Calculated properties

Compound & Symmetry & System & Method & Remark & Result \\
\hline
Hg3ZnTe4 & Amm2 & As substituting for Te (next to 3 Hg and 1 Zn), 25% As & r²SCAN+D3(BJ)-ATM & - & calculated energy of the lowest unoccupied state relative to the highest occupied state 0.000 eV \\
monoclinic ordered PtS$_{1.5}$Se$_{0.5}$ & P2/m & two-dimensional crystal, number of layers: 1 & HSE06+D3 & - & calculated direct band gap 2.483 eV \\
Ge2N2O & Cmc21 & - & DFT (LDA) & - & formation enthalpy -0.8 eV/atom \\
orthorhombic ordered In$_{0.75}$Ga$_{0.25}$As & Pmm2 & Pb$_\text{In}$ defect (site 2 of 2), 1/12 substitution & DFT (r2SCAN) & - & a-axis length 4.246 angstrom; b lattice parameter 8.554 angstrom; lattice parameter c 6.029 angstrom; mean distance between the dopant and its 4 nearest neighbours 2.788 angstrom; relative variation of the volume per atom 1.520 % \\
monoclinic Nb$_{6}$CS$_{7}$ & Pm & two solute atoms far from each other & DFT (r2SCAN) & - & a-axis length 9.456 angstrom; b lattice parameter 6.821 angstrom; lattice parameter c 9.638 angstrom; shortest C···C pair distance d$_{min}$ 4.362 angstrom \\
BaMgBiF & P4/nmm & Ag substituting for Mg, 1 in 8 & hybrid DFT (HSE06) & doubtful & net spin magnetic moment per cell 1 μ_B \\
orthorhombic Ba$_{4}$FeCuO$_{4}$F$_{4}$ & Cmmm & - & DFT-PBEsol & - & average volume per atom 16 Å3/atom \\
KIrS2 & - & (11-20) film, about 11 Å thick (on the ordered crystal's own axes), with Rb for the outermost K & DFT (r2SCAN) & - & calculated direct band gap 0.660 eV \\
orthorhombic Au$_{8}$Ag$_{3}$Al$_{2}$ & Cmmm & (010) surface, d$_{slab}$ = 14.9 Å & r²SCAN+SOC & doubtful & mean density of states in a window of roughly ±0.2 eV centred on E$_{F}$ 0.227 states/eV per atom \\
Zr4SeS3 & I4mm & - & HSEsol & doubtful: it includes the strain energy of another functional's geometry & excess enthalpy over a mechanical mixture of P4/nmm ZrS and P4/nmm ZrSe 13.61 meV atom⁻¹ \\
alpha-Sr2VO4 & I4/mmm & Al substituting for V, 1 in 5 & DFT-PBEsol & - & mean density of states in a window of roughly ±0.4 eV centred on E$_{F}$ 0.256 states/eV per atom; spin polarisation in the vicinity of the Fermi level 57.57 %; net spin magnetic moment per cell 2.322 μ_B; largest single-site spin moment (m$_{max}$) 0.450 μ_B \\
monoclinic ordered Sn$_{0.125}$Ge$_{0.875}$Se & Pm & Va$_\text{Se}$[0] defect (site 8 of 8), periodic cell with 32 atoms & rVV10 & - & calculated largest E$_{g}$ near the Fermi energy 0.323 eV; calculated energy of the lowest unoccupied state relative to the highest occupied state 0.323 eV \\
beta-SrCN$_{2}$ & R$\bar{3}$m & (11$\bar{2}$0) surface, d$_{slab}$ = 3.9 Å & N12-SX & - & calculated electronic band gap 4.0 eV \\
Hg7Se3Te4 & Cm & Ag substituting for Hg (site 6 of 7), 1 in 21 & DFT (r2SCAN) & - & energy of substitution 0.5 eV \\
tetragonal Hf$_{5}$VRu$_{4}$ & P4/mmm & - & MACE-MPA-0 (machine-learned potential) & not the ground state & formation enthalpy -0.6 eV/atom \\
orthorhombic Mg$_{2}$Zn$_{5}$O$_{7}$ & Imm2 & Cu$_\text{Zn}$ defect (site 1 of 3), 1/10 substitution & WC & doubtful: it includes the strain energy of another functional's geometry & energy of substitution 2.7 eV \\